First-principles data

DFT-PBEsol gives trigonal ordered W<sub>0.5</sub>Mo<sub>0.5</sub>N [P3m1] (-3% biaxial strain parallel to (0001)) a DOS near E<sub>F</sub> (about ±0.2 eV) of 0.634 states/eV per atom, a total energy per atom referenced to zero strain of 30.94 meV per atom and a mean in-plane stress (negative in compression) of -14.91 GPa. DFT-PBEsol gives orthorhombic NiPdCoMn [Pmm2] (+1% biaxial strain parallel to (010)) a DOS near E<sub>F</sub> (about ±0.2 eV) of 0.857 states/eV per atom, an average v<sub>F</sub> of 2.600 10⁵ m/s, a spin polarisation of the electronic states near the Fermi level of -45.69 %, a largest on-site spin moment of 3.353 μB, a total energy per atom referenced to zero strain of 1.578 meV per atom and a mean in-plane stress (negative in compression) of 1.944 GPa. DFT-PBE gives a sheet of GaSe a conduction band minimum below the vacuum level of 3.98 eV. DFT-r2SCAN gives orthorhombic CaBaPI [Pmm2] a mean atomic volume of 46.0 Å³/atom. MACE-MPA-0+D3(BJ) (machine-learned potential) gives trigonal ordered GaSe<sub>0.5</sub>S<sub>0.5</sub> [P-3m1] a lowest Γ-point phonon frequency excluding acoustic modes (imaginary reported as negative) of 25.45 cm-1. MEAM (force field) predicts that orthorhombic Ni<sub>4</sub>Co<sub>2</sub>FeMn [Pmm2] (-0.5% biaxial strain parallel to (010)) has a mean atomic volume of 11.2 Å³/atom. DFT-PBE gives a free-standing 2D crystal of WTeS a conduction band minimum below the vacuum level of 3.49 eV. LAK predicts that trigonal WMnSb<sub>2</sub> [P-3m1] (at the lattice parameters of VWSb<sub>2</sub>) has a computed band gap E<sub>g</sub> of 0.00 eV.